{"compound": "amorphous InGaZnO4", "system": "O atom (neighbours Ga at 1.88 Å (which has 5 O), Zn at 1.96 Å (4 O), In at 2.18 Å (5 O); 2.68 Å from the defect) at interstitial H (charge -1; as H on metal; nearest metals In at 1.9 Å, In at 1.9 Å, Ga at 2.8 Å, Ga at 2.8 Å and Zn at 3.2 Å)", "method": "HSE06 on r²SCAN geometries", "remark": "such values missed their lab check; a learned potential made the glass; usually not the lowest form at this charge; includes a lasting rearrangement of the glass", "quadrupole coupling C_Q of ¹⁷O [MHz]": 3.71, "field-gradient asymmetry η": 0.24}